We ran HSE06 on oxygen interstitial near the heterointerface of an amorphous HfO2 film on amorphous InGaZnO4 (3.8 Å into the amorphous HfO2 from interface 1, bonded to 3 Hf at charge +2, bonded to 1 Ga + 2 Hf + 1 In at charge -2, Fermi level at the VBM of amorphous InGaZnO4, against O2 molecules) (remark: one site in one model; the defect moves or rebonds away from this site; not checked against measurements) and found that its defect formation energy E_f for q = +1 is -0.46 eV, its defect formation energy E_f for q = 0 is 0.65 eV and its defect formation energy E_f for q = -1 is 3.61 eV.

We ran r2SCAN on HSE06 geometries on Se on O's site in bixbyite In2O3 (Ia-3) (charge +1, spin 1/2, about C1 symmetry, nucleus: In with 6 O at 2.16 to 2.22 Å, 3.44 Å from the atom with the most spin) (remark: this charge is never the stable one) and found that its ¹¹⁵In nuclear quadrupole coupling constant is 161 MHz and its Voronoi spin population of the atom is -0.004 electrons.

We ran r2SCAN on an O atom (bonded to 2 In and 2 Ga; 2.97 Å from the defect) (the higher in shift of 2 such) at interstitial H (charge -1; as a hydroxyl; nearest metals Zn at 2.7 Å, Ga at 2.7 Å, Ga at 2.9 Å, In at 2.9 Å and Ga at 3.2 Å) in amorphous In-Ga-Zn oxide (In:Ga:Zn = 1:3:2) (remark: not checked against measurements; a learned potential made the glass; metals trap two of the electrons, and in HSE06 such forms are almost never as stable as charge +1; without the cell's charged background, about 0.2 eV higher per unit of positive charge; with the core hole its sign may differ) and found that its initial-state O 1s binding energy relative to the average for oxygen in the defect-free film is 0.61 eV and its O 1s binding energy shift in the initial-state approximation, relative to the same atom without the defect is 0.21 eV.

We ran rev-vdW-DF2 on the band of the symmetric C-H stretch of CH3 bonded to Si (2 modes per cell) at the reacting site after the step O-H* + SiMe3(OEt) → O-SiMe2(OEt)* + CH4 on α-cristobalite SiO2(101) slab bearing 4.9 single silanols (≡Si-OH) per square nanometer of surface (1.6 nm² per periodic cell) (remark: the product may have lower forms) and found that its mean bond distance of the stretching bonds is 1.102 angstrom.

We ran HSE06 on a C adatom with one dangling bond and three Si back-bonds, positioned over a second-layer C, near the 4H-SiC/nitrided SiO2 interface on the polar faces (0.5 Å into the amorphous SiO2 from interface 1, the Si face, (0001), of 4H-SiC against nitrided SiO2, total charge -1, reaction: C-H + H in a bond of the channel → bare C + H2) (remark: one path at one site in one model; the bonds that change differ from those named; a lower spin state wasn't relaxed; this method missed its lab check) and found that its activation barrier in the forward direction is 4.42 eV, its reverse reaction barrier is 0.83 eV and its reaction energy (negative = exothermic) is 3.59 eV.

When a shorted capacitor of polar (Pca21) Hf0.5Zr0.5O2 (001) between Ta-ended TaN(111) electrodes (8 cation planes thick, ordered alloy, rock-salt TaN strained to fit the film, abrupt single-domain model, polarization counted from cubic fluorite, with 1 O added for each outermost cation at its top interface, polarized away from the top interface) is calculated with LDA on r2SCAN+rVV10 geometries (remark: not checked against measurements; an electrode reconstructed in the reference capacitor), the change in electron barrier height at the top interface relative to the stoichiometric interface is -0.10 eV.

We ran r2SCAN on an O atom (bonded to 1 Ga and 3 Zn; 3.36 Å from the defect) at an O vacancy with one H 4.0 Å away (charge -1; as H on metal; the missing O was bonded to 2 Ga and 2 Zn; the metals nearest to the vacant site are Ga at 1.3 Å, Zn at 1.8 Å, Zn at 2.0 Å, Zn at 3.1 Å and Ga at 3.6 Å) in amorphous indium gallium zinc oxide with an atomic ratio of In:Ga:Zn = 1:3:6 (remark: not checked against measurements; a learned potential made the glass; metals trap two of the electrons, and in HSE06 such forms are almost never as stable as charge +1; includes a lasting rearrangement of the glass; without the cell's charged background, about 0.2 eV higher per unit of positive charge; with the core hole its sign may differ) and found that its initial-state O 1s binding energy relative to the average for oxygen in the defect-free film is -0.11 eV and its O 1s binding energy shift in the initial-state approximation, relative to the same atom without the defect is -0.14 eV.

We ran r2SCAN on r2SCAN+rVV10 geometries on 2H-MoSe2 (space group P63/mmc) with Sb replacing 1% of the Se atoms (3.2×10²⁰ cm⁻³) (layered bulk, neutral dopants in a periodic supercell, undoped r2SCAN+rVV10 lattice parameters, without SOC) (remark: not checked against measurements) and found that its Fermi velocity relative to that of the undoped band, corrected for supercell zone folding is 0.91, its unfolded spectral weight at the Fermi level is 85 %, its relative Sb weight in the band's Fermi-surface states is 4.2 % and its replaced-atom character of the undoped band at the Fermi surface is 0.3 %.

We ran LAK on r2SCAN geometries on Ge (Fd-3m) with V on 1.56% of the Ge sites (6.8×10²⁰ cm⁻³) (periodic array of neutral dopants, at the undoped r2SCAN lattice, no spin-orbit coupling, conduction band edge taken at L) (remark: not checked against measurements) and found that its rigid-band Fermi energy measured downward from the valence band edge of the dopant-free host at matched hole density is 0.322 eV and its g(EF) of the undoped host in the rigid-band model at equal hole concentration is 3.5e+21 per eV per cm³.

We ran RPBE on rescaled r2SCAN geometries on cleavage through a sheet of In on Ru sites in the (0001) plane of hexagonal ruthenium (P6_3/mmc, hexagonal) (3.95 In atoms/nm² (1 per 4 primitive surface cells), charge-neutral supercell, cleaved between atomic layers 2.13 Å apart) (remark: not checked against measurements; may be of another magnetic state) and found that its change in rigid work of separation per In atom relative to the pure crystal is -1.68 eV, its critical stress σc for rigid cleavage, estimated at the r²SCAN peak-stress opening is 28.5 GPa and its estimated change in peak cohesive stress (σ_max − σ_max,pure)/σ_max,pure at the r2SCAN peak-traction opening is -18.3 %.

When the reaction Si-O + CH3OH → Si-OCH3 + H-O of one molecule with one Si-O bond in a-Si2N2O (attack on Si bonded to 1 O and 3 N, cleaving one typical 1.64 Å bond to O that bridges 2 Si at 128°) is calculated with r2SCAN on r2SCAN+rVV10 geometries (remark: not checked against measurements; a learned potential made the glass; other bonds change too), the energy of the pre-reaction complex relative to the gas-phase molecule and the bare glass is 0.95 eV.

We ran r2SCAN-D4/SMD//B3LYP-D4 on the aqueous cleavage of the Ge-Si bond of Ge(OH)2-Si on an edge of a ten-atom cage cut from silicon and capped with H, as on a (100) face, with Si elsewhere (a cluster model of SiGe) by OH⁻ (3 extra explicit H2O, [etchant] = 1 M, associative pathway) (remark: this method missed its lab check; no saddle was found, so a constrained structure stands in for it) and found that its ΔG‡(TS2) with respect to the separated reactants for Ge–Si bond scission at 25 °C is 51.0 kJ mol⁻¹.

We ran r2SCAN on an In atom (bonded to 5 O; to 6 O without the defect; 2.76 Å from the defect) at interstitial H (charge +1; as a hydroxyl; nearest metals In at 2.7 Å, In at 2.7 Å, In at 2.8 Å, In at 2.9 Å and In at 3.0 Å) in amorphous In-Ga oxide (In:Ga = 3:1) (remark: not checked against measurements; a learned potential made the glass; includes a lasting rearrangement of the glass; without the cell's charged background, about 0.2 eV higher per unit of positive charge; with the core hole its sign may differ) and found that its initial-state In 1s binding energy relative to the average for indium in the defect-free film is 0.03 eV and its In 1s binding energy shift in the initial-state approximation, relative to the same atom without the defect is 0.02 eV.

When an O vacancy with added NH (charge +2; 0.4 Å into the amorphous In3GaZn2O8 from the interface; nearest its centre are H at 1.7 Å, N at 1.7 Å and O at 1.9 Å) in a stack of amorphous In3GaZn2O8 capped with amorphous HfO2 is calculated with PBEsol on HSE06 geometries (remark: atoms' shifts narrowly missed their lab check; one small model of the interface; includes a wider rearrangement of the stack; the passivant doesn't stay bonded at the defect; a lower structure may be missing), the initial-state shift in the 4f binding energy of one hafnium atom caused by the defect centered 2.8 Å away is 0.20 eV, the initial-state shift in the 1s binding energy of one oxygen atom caused by the defect centered 3.1 Å away is 2.11 eV, the initial-state shift in the 4f binding energy of one hafnium atom caused by the defect centered 3.1 Å away is 0.10 eV, the initial-state shift in the 2p binding energy of one zinc atom caused by the defect centered 3.2 Å away is 0.52 eV, the initial-state shift in the 1s binding energy of one oxygen atom caused by the defect centered 3.2 Å away is 0.17 eV and the initial-state shift in the 1s binding energy of one oxygen atom caused by the defect centered 3.3 Å away is 0.23 eV.

When the B-Cu pair (B_Ga–Cu_Ga) in ZB gallium arsenide (charge -1, Cs symmetry, local vibrational mode: the highest of 3) is calculated with r2SCAN, the fractional contribution of the defect's boron atom to the kinetic energy of the mode is 0.94, the fraction of the mode's kinetic energy on one As atom 2.15 Å from the defect B atom is 0.04 and the angular deviation from ⟨110⟩ of the motion of the boron atom in the defect is 17 degrees.

We ran PBEsol on r2SCAN geometries on substitutional Na on the W site in amorphous W64B20N16 (average over sites) (remark: not checked against measurements; a learned potential made the glass; only 2 sites gave a value; sites were chosen for an easy hop of the host's atom) and found that its vacancy binding energy, Eb, with a neighbouring W vacancy (positive if attractive) is 0.76 eV.

When a Ni-for-B substitution in c-boron nitride (q = 0, S = 3/2, approximately Td symmetry) is calculated with r2SCAN on HSE06 geometries, the total spin population on the B atoms is 0.05 electrons, the total spin population on the N atoms is 1.25 electrons and the total spin population on the Ni atoms is 1.71 electrons.

We ran HISS on O_i in a-In-Ga-Zn-O (In:Ga:Zn = 1:2:1) (remark: a learned potential made the glass; not checked against measurements; it may sooner change its charge at some sites; a lower hop is often missed) and found that its standard deviation over sites of the lowest single-hop barrier (charge -2, the spare oxide ion moves on) is 0.38 eV.

We ran G0W0 from r2SCAN + r2SCAN+rVV10 relaxation energies on a Pt interstitial in sphalerite-type cadmium telluride (remark: a lower state may be missing; spin-orbit coupling matters here, and is left out; less sure for a partly filled d or f shell; not converged with the cell's size; not checked against measurements) and found that its E(0/1+) - E_VBM is 0.53 eV.

We ran TASK on oxygen interstitial near the heterointerface of an amorphous SiO2 film on amorphous InGaZnO4 (1.2 Å into the amorphous InGaZnO4 from interface 1, bonded to 1 In + 1 O at charge +2, bonded to 2 Ga + 1 In at charge -2) (remark: one site in one model; the glass itself may hold the carrier; the defect moves or rebonds away from this site; the same calculation in HSE06 missed its lab check) and found that its defect level (+1/0) above EV of a-InGaZnO4 is 0.47 eV.

When a Zn atom (bonded to 4 O at 1.96 to 2.07 Å; 2.4 Å from the defect's centre; 6.9 Å into the amorphous InGaZnO4 from the interface) at an O vacancy with added F (charge +1; 6.0 Å into the amorphous InGaZnO4 from the interface) in a stack of amorphous InGaZnO4 capped with amorphous Al2O3 is calculated with HSE06 (remark: one small model of the interface; includes a wider rearrangement of the stack), the net charge on Zn from ground-state IAO population analysis is 1.53 e.

When BAs:Ge (F-43m, [Ge] = 2.3×10²¹ cm⁻³, 6.25% of the B sublattice) (without spin-orbit coupling, periodic arrangement of neutral dopant atoms, undoped bulk r2SCAN cell dimensions) is calculated with HSE06 on r2SCAN geometries (remark: not checked against measurements), the Fermi velocity relative to that of the undoped band, corrected for supercell zone folding is 1.02, the unfolded spectral weight at the Fermi level is 88 %, the relative Ge weight in the band's Fermi-surface states is 9.9 % and the replaced-atom character of the undoped band at the Fermi surface is 2.8 %.

We ran r2SCAN on the B-Be pair (B_Al–Be_Al) in w-aluminum nitride (q = 0, point group C1) and found that its average B–N bond length over 3 bonds to the defect B is 1.639 angstrom, its average Be–N bond length over 3 bonds to the defect Be is 1.706 angstrom and its net μ_spin is 1 Bohr magnetons.

We ran r2SCAN+rVV10 on (0001)-oriented wurtzite Al0.67Sc0.33N between shorted (111)-oriented aluminum electrodes (8 cation planes thick, ordered alloy with zigzag chains of the rarer cation, fcc Al strained to fit the film, abrupt single-domain model, polarized from bottom to top, with one N moved from the film's outermost layer into the electrode at the bottom interface, one per 55 Å², neutral cell, planes counted from the interface that the polarization points away from) (remark: not checked against measurements; an electrode reconstructed) and found that its ΔE_band relative to EF at cation plane no. 7 (defective − defect-free) is -0.03 eV and its ΔE_band relative to EF at cation plane no. 8 (defective − defect-free) is -0.03 eV.